{"formula": "CuSSe", "sg": "P2_13, No. 198", "xc": "DFT-PBEsol", "net moment [μB/atom]": 0.00}
{"formula": "uranium vanadium oxide (UV2O6)", "sg": "P-31m, No. 162", "xc": "r²SCAN+U", "harmonic heat capacity per volume at 298 K by r2SCAN+U [MJ/(m³·K)]": 2.90}